a-InGaZnO4 obtained at a quenching rate of 270 K ps⁻¹, O atom (bonded to 2 In and 2 Zn; 2.84 Å from the defect) at an O vacancy holding two H (charge +2; as one H on metal and a hydroxyl; the missing O was bonded to 1 In, 1 Ga and 2 Zn; nearest metals Ga at 1.8 Å, In at 2.1 Å, Zn at 2.4 Å, Zn at 2.5 Å and In at 3.5 Å) / r²SCAN (remark: such values missed their lab check; a learned potential made the glass) / C_Q (e²qQ/h) of ¹⁷O 1.55 MHz / quadrupole asymmetry parameter η 0.55
isolated neutral He–Al diatomic system, lowest state found, referenced to the free atoms / scalar-relativistic CCSD(T) (remark: not checked against measurements) / two-body interaction energy at 2 Å separation 0.489 eV / two-body interaction energy at 2.2 Å separation 0.288 eV / two-body interaction energy at 2.4 Å separation 0.162 eV / two-body interaction energy at 2.6 Å separation 0.086 eV / two-body interaction energy at 2.8 Å separation 0.042 eV
methylated amorphous SiO2 (a model of SiOCH), with 2.8 Si-CH3 and 1.4 OH per nm², reaction Mo(cht)(CO)3 → Mo(cht)(CO)2* + CO (Mo(cht)(CO)3 = tricarbonyl(cycloheptatriene)molybdenum), 1.45 nm² cell / r²SCAN+rVV10 (remark: this method missed its lab check on barriers; one patch of a glass that a learned potential made; the slab may have a lower form) / Ea from the adsorbed state 1.74 eV / TS energy relative to separated reactants 0.92 eV
interstitial O in amorphous In-Ga-Zn oxide (In:Ga:Zn = 1:1:2), at a site where it rests at charge 0 as a peroxide ion, with O bonded to Zn at 1.98 Å, In at 2.30 Å, In at 2.33 Å, and O bonded to Zn at 2.05 Å, Zn at 2.30 Å, Fermi level at the conduction band minimum, against ½O2 / HSE06 (remark: a learned potential made the glass; not checked against measurements, and a related check on crystals missed; one site in one model) / E^f (q = 0) 0.97 eV / E^f (q = -2) -1.70 eV
gas-phase reaction ReCp(CO)2(N2) → ReCp(CO)2 + N2 / ωB97M-V//PBE0-D3(BJ) (remark: not checked against measurements) / reaction enthalpy for bond cleavage at 298 K 137.9 kJ mol⁻¹ / reaction Gibbs free energy at 298 K and 1 bar 94 kJ mol⁻¹ / reaction Gibbs free energy at 500 K and 1 bar 63 kJ mol⁻¹ / reaction Gibbs free energy at 700 K and 1 bar 33 kJ mol⁻¹
perovskite SrTiO3/BaTiO3 (111) superlattice, 1/1 cation-layer stacking, stress-free R3m structure, apc ≤ bpc ≤ cpc, monodomain, fixed strain, T = 0 K / LDA (remark: the same calculation in r2SCAN+rVV10 missed its lab check; seems to include a switch that may be irreversible; the cell is polar, so this may be a frozen ferroelectric's response; omits the quantum motion that keeps real SrTiO3 non-polar) / out-of-plane dielectric constant between fields of ±1 MV/cm 330 / polarization induced by 1 MV/cm (normal to the layers, in the stiffer sense) 8.22 μC/cm² / energy density stored at 1 MV/cm (normal to the layers, in the stiffer sense) 3.61 J/cm³ / polarization induced by 1 MV/cm (normal to the layers, in the softer sense) 50.03 μC/cm² / energy density stored at 1 MV/cm (normal to the layers, in the softer sense) 3.73 J/cm³
bixbyite In2O3 (Ia-3), Bi on In's site, on the In site with 6 O neighbours at a mean 2.19 Å, net spin 0 μB at charge +2 and 1 μB at charge +1, in a metastable form at charge +2 / r²SCAN (remark: the host also self-traps holes; such energies were too low in their lab check) / vertical photoluminescence energy for hole capture at charge +1 0.13 eV
isolated neutral Be–Ti diatomic system, lowest state found, referenced to the free atoms / scalar-relativistic CCSD(T) (remark: not checked against measurements; less sure, as one determinant describes the pair poorly) / two-body interaction energy at 2.2 Å separation 0.302 eV
single tantalum solute atom on a substitutional site 2.1 Å below the (111) surface of copper / rev-vdW-DF2 (remark: this method missed its lab check on pure metals) / substitutional formation energy E_form (Ta supplied by solid tantalum, Cu removed to solid copper) 1.24 eV / segregation energy relative to the equivalent site 4.1 Å below the surface (negative if this site is favored) 0.04 eV
dissociation of SiClN(C(CH3)(NCH(CH3)2))(CH(CH3)2)* into SiN(C(CH3)(NCH(CH3)2))(CH(CH3)2)* and Cl* on the Si-terminated NiSi2(111) surface / optB88-vdW//rev-vdW-DF2 (remark: the same calculation in rev-vdW-DF2 missed its lab check) / ETS − EIS, with the adsorbed reactant as initial state 0.60 eV
gaseous Fe(chd)(CO)3, chd: 1,3-cyclohexadiene / PBE0-D3(BJ) / μ 2.62 D / HOMO eigenvalue -6.68 eV / calculated HOMO–LUMO gap 6.10 eV / vibrational zero-point energy 400.9 kJ mol⁻¹ / molar entropy under standard conditions of pressure, 298 K 449 J/(mol K) / strongest infrared absorption peak, harmonic wavenumber 2093 cm-1
borophosphosilicate glass with three B and two P to 14 Si (modelled as Si28B6P4O75), reaction B-O + H2 → B-H + H-O of one molecule with one B-O bond, at one 1.36 Å bond picked for a low product, with the attacked B bonded to 3 O, and the leaving O to 1 B and 1 Si at an angle of 149° to the bond, at the transition state / r²SCAN+rVV10 (remark: the glass is a bond-switching model) / ν_imag (rest of the glass frozen) 1287 cm-1 / distance between the attacked B and the leaving O 1.60 angstrom / distance between the attacked B and the attacking H of the molecule 1.37 angstrom / H–H separation between the attacking and transferring atoms of the molecule 1.06 angstrom / distance of the transferred hydrogen atom from the leaving oxygen atom 1.21 angstrom